Ti-Mo-Fe compound Ti$_{5}$MoFe$_{6}$ (Immm), +1.2% strain applied along the [100] axis | GGA-PBEsol | theoretical bandgap energy: 0.0 eV
Hf-Zr-Co compound HfZrCo$_{4}$ (F$\bar{4}$3m) | GGA-PBEsol | lowest ω$_{opt}$(Γ) (< 0 if imaginary): 109.7 cm⁻¹
Al$_{6}$Te$_{7}$Se (Pm), P = 2 GPa | BEEF-vdW (remark: doubtful: the average over energy may be far from the value at the Fermi level itself, and can even change the other way) | DOS near E$_{F}$ (about ±0.4 eV): 0.199 states/eV per atom
KBiF6 (R-3) | r²SCAN | lowest ω$_{opt}$(Γ) (< 0 if imaginary): 96.43 cm⁻¹
gadolinium yttrium phosphide GdYP$_{2}$ (R$\bar{3}$m) | r²SCAN | magnetic moment per atom: 1.7 Bohr magnetons per atom
Mg-Mn-Cu-Zn compound MgMnCu$_{4}$Zn$_{2}$ (P4/mmm), +3% (100) biaxial strain, out-of-plane dimension fixed | r²SCAN | magnetic moment per atom: 0.0 Bohr magnetons per atom
La5Ga4 (C2/m) | HSE06 | DOS near E$_{F}$ (about ±0.2 eV): 0.587 states/eV per atom
Rb2CdTiO4 (I-4) | HSE06 | volume per atom: 19 Å³/atom
NbSc₂NaO₆ (#146) | HSE06 | density: 4.138 g/cc | avg. NN distance r$_{NN}$: 2.019 angstrom | a: 5.381 angstrom | unit cell dimension c: 14.49 angstrom | mean bond length between the Na site and its 3 nearest neighbours: 2.272 angstrom
COSe (R3m), at the lattice parameters of COS | HSE06+D3(BJ) | theoretical minimum vertical band gap: 5.163 eV | arithmetic mean of the Voigt and Reuss shear moduli: 5.63 GPa | Young's modulus E in the Hill approximation: 14.32 GPa | stiffness matrix element C11: 15.14 GPa | stiffness matrix element C12: 6.22 GPa | stiffness matrix element C13: 2.61 GPa
cesium rubidium gadolinium selenide CsRb$_{3}$Gd$_{4}$Se$_{8}$ (R$\bar{3}$m) | HSE12 | magnetic moment per atom: 1.8 Bohr magnetons per atom
ordered Mo₀.₅W₀.₅Ir₂Cd (P4/mmm) | PET-OMat-S (machine-learned potential) | stiffness matrix element C44: 101.9 GPa | Poisson's ratio ν$_{H}$ in the Hill approximation: 0.299 | aggregate compressional wave velocity V$_{P}$: 4.488 km s⁻¹ | polycrystalline shear wave velocity: 2.401 km s⁻¹ | θ$_{D}$ from elastic constants: 316.3 K
HfTiGe2O8 (I-4), +0.8% biaxial strain in the (001) plane | HSE06 | theoretical bandgap energy: 4.2 eV
Au3Cu (Pmmn) | HSE06 | DOS near E$_{F}$ (about ±0.2 eV): 0.261 states/eV per atom | total energy with respect to the Pm$\bar{3}$m structure: 18.46 meV per atom
alpha-HgS, P = 0.5 GPa | r2SCAN+D3(BJ) | directionally averaged hole effective mass (harmonic mean): 1.139 m_0
cesium gold mercury sulfide CsAuHgS$_{2}$ (Cmme) | WC (remark: doubtful) | conduction-band effective mass: 0.52 m_0